Simulation summary

Al$_{2}$In$_{4}$B$_{2}$Sb$_{3}$As$_{5}$ (P1); DFT (r2SCAN); ΔE$_{f}$ -0.1 eV/atom
SnAuCuPd (Pmm2), -3.6% biaxial strain in the (100) plane; RPBE; electronic density of states near the Fermi level (within about 0.2 eV) 0.351 states/eV per atom
ZnNaCO$_{3}$F (P-6m2), at 2 GPa; DFT-LDA; atomic volume 10 Å^3/atom
ordered In$_{0.5}$Al$_{0.5}$N (Cm), +1.6% biaxial strain in the (001) plane; DFT (PBEsol) (remark: without LO-TO splitting); ω$_{max}$(Γ) 742 1/cm
ZnCd$_{2}$CaO$_{4}$ (Cm); mBJ; harmonic mean of the directional hole effective masses 1.236 m₀
Co$_{4}$MgO$_{5}$ (I-4); DFT (PBE); maximum atom-resolved spin moment 2.481 Bohr magnetons
ordered PbS$_{0.5}$Se$_{0.5}$ (R-3m); DFT-LDA (remark: doubtful: it includes the strain energy of another functional's geometry); E − E(C2/m) -2.59 meV/atom
cubic diamond (C), +1.2% biaxial strain in the (001) plane; SCC-DFTB (tight binding); energy relative to the unstrained structure 6.370 meV/atom; mean in-plane stress (negative in compression) 14.78 GPa
W$_{3}$TaO$_{8}$ (Pmmm), -2.25% biaxial strain in the (100) plane, other dimensions held; DFT (PBE); mean nearest-neighbour (NN) spacing 1.957 Å; smallest first-neighbour distance of tungsten 1.945 Å; largest W–ligand distance in the first coordination shell 2.037 Å
Ni3Au3Sn2 (Pm), +1% biaxial strain in the (001) plane; DFT (PBEsol); energy relative to the unstrained structure 0.636 meV/atom; mean in-plane stress (negative in compression) 0.751 GPa
PdPtNi2Si4 (Pm), +4.5% uniaxial strain along [010]; DFT (PBEsol); atomic volume 14 Å^3/atom
Cr$_{2}$Se$_{3}$ (R-3), on the lattice of Cr2S3; MACE-MPA-0 (machine-learned potential); lowest q = 0 optical phonon frequency ν$_{opt}$ (minus sign if imaginary) 98.68 1/cm